## amorphous Si84B16 oxide
r2SCAN+rVV10 results
remark: a learned potential made the glass
density: 2.142 g/cm³
Young's modulus: 55.7 GPa
mean coordination of the cations: 3.83
mean bond length: 1.587 Å
formation energy: -2.91 eV/atom

## amorphous As9Ge6Se72S13
r2SCAN+rVV10 results
remark: a learned potential made the glass
density: 3.987 g/cm³
Young's modulus: 12.5 GPa
mean coordination: 2.21
mean bond length: 2.347 Å
formation energy: 0.00914 eV/atom

## a-Si0.57K0.18Al0.13Ge0.12O1.67
r2SCAN+rVV10 results
remark: a learned potential made the glass
density: 2.428 g/cm³
Young's modulus: 52.8 GPa
mean coordination of the cations: 4.57
mean bond length: 2.020 Å
formation energy: -2.78 eV/atom

## a-Se0.69As0.31
r2SCAN+rVV10 results
remark: a learned potential made the glass
density: 4.392 g/cm³
Young's modulus: 14.9 GPa
mean coordination: 2.32
mean bond length: 2.414 Å
formation energy: -0.00563 eV/atom

## a-Fe0.59B0.28W0.13
r²SCAN results
remark: a learned potential made the glass
density: 9.430 g/cm³
mean coordination: 11.9
mean bond length: 2.467 Å
formation energy: 0.0472 eV/atom

## amorphous germanium-arsenic-tellurium (40 at.% Ge, 10 at.% As and 50 at.% Te)
r2SCAN+rVV10 results
remark: a learned potential made the glass
density: 5.417 g/cm³
Young's modulus: 27.7 GPa
mean coordination: 2.95
mean bond length: 2.672 Å
formation energy: 0.0654 eV/atom

## a-Ta0.62Ti0.38O2.31
r2SCAN+rVV10 results
remark: a learned potential made the glass
density: 6.415 g/cm³
Young's modulus: 93.4 GPa
mean coordination of the cations: 5.52
mean bond length: 1.935 Å
formation energy: -3.11 eV/atom

## amorphous silicon lanthanum zirconium oxynitride (Si0.5La0.39Zr0.11O1.313N0.328)
r2SCAN+rVV10 results
remark: a learned potential made the glass
density: 4.667 g/cm³
Young's modulus: 92.5 GPa
mean coordination of the cations: 5.50
mean bond length: 2.174 Å
formation energy: -2.99 eV/atom

## a-Si0.83Al0.17Ox
r2SCAN+rVV10 results
remark: a learned potential made the glass
density: 2.295 g/cm³
Young's modulus: 70.7 GPa
mean coordination of the cations: 4.00
mean bond length: 1.639 Å
formation energy: -2.97 eV/atom

## a-Si0.57Al0.27Y0.16O1.78
r2SCAN+rVV10 results
remark: a learned potential made the glass
density: 2.947 g/cm³
Young's modulus: 83.8 GPa
mean coordination of the cations: 4.44
mean bond length: 1.822 Å
formation energy: -3.17 eV/atom

## amorphous Sb35Se38Te27
r2SCAN+rVV10 results
remark: a learned potential made the glass
density: 5.508 g/cm³
Young's modulus: 19.7 GPa
mean bond length: 2.740 Å
formation energy: -0.104 eV/atom

## amorphous Si50K29P21 oxide
r2SCAN+rVV10 results
remark: a learned potential made the glass
density: 2.361 g/cm³
Young's modulus: 35.9 GPa
mean coordination of the cations: 4.93
mean bond length: 2.126 Å
formation energy: -2.73 eV/atom